{"formula": "gas-phase reaction LaCp2(NiPr2) → LaCp2 + NiPr2", "xc": "ωB97M-V//PBE0-D3(BJ)", "remark": "not checked against measurements", "bond dissociation enthalpy (BDE) at 298 K [kJ/mol]": 363.0, "reaction Gibbs free energy at 298 K and 1 bar [kJ/mol]": 306, "reaction Gibbs free energy at 500 K and 1 bar [kJ/mol]": 265, "reaction Gibbs free energy at 700 K and 1 bar [kJ/mol]": 224}
{"formula": "gas-phase reaction SnH2Me2 → SnH2Me + Me", "xc": "CCSD(T)//PBE0-D3(BJ)", "bond dissociation enthalpy (BDE) at 298 K [kJ/mol]": 290.6}
{"formula": "the gas-phase reaction POCl3 → POCl2 + Cl", "xc": "CCSD(T)//PBE0-D3(BJ)", "bond dissociation enthalpy (BDE) at 298 K [kJ/mol]": 354.9}
{"formula": "the gas-phase reaction BiCl2(NMe2) → BiCl2 + NMe2", "xc": "r²SCAN-D4//PBE0-D3(BJ)", "remark": "not checked against measurements", "bond dissociation enthalpy (BDE) at 298 K [kJ/mol]": 169.9}
{"formula": "gas-phase reaction InFCl2 → InCl2 + F", "xc": "ωB97M(2)//PBE0-D3(BJ)", "remark": "not checked against measurements", "bond dissociation enthalpy (BDE) at 298 K [kJ/mol]": 439.1}
{"formula": "gas-phase reaction WF4(OH)2 → WF4(OH) + OH", "xc": "ωB97M-V//PBE0-D3(BJ)", "remark": "not checked against measurements", "bond dissociation enthalpy (BDE) at 298 K [kJ/mol]": 359.6, "reaction Gibbs free energy at 298 K and 1 bar [kJ/mol]": 312, "reaction Gibbs free energy at 500 K and 1 bar [kJ/mol]": 281, "reaction Gibbs free energy at 700 K and 1 bar [kJ/mol]": 250}
{"formula": "gas-phase reaction TaO(NH2)3 → TaO(NH2)2 + NH2", "xc": "ωB97M(2)//PBE0-D3(BJ)", "remark": "not checked against measurements; a structure keeps a stray imaginary mode", "bond dissociation enthalpy (BDE) at 298 K [kJ/mol]": 430.9}
{"formula": "gas-phase reaction ZnH(NEt2) → ZnH + NEt2", "xc": "PBE0-D3(BJ)", "remark": "not checked against measurements", "bond dissociation enthalpy (BDE) at 298 K [kJ/mol]": 283.4, "ΔS of reaction at T = 298 K and p = 1 bar [J/(mol K)]": 164}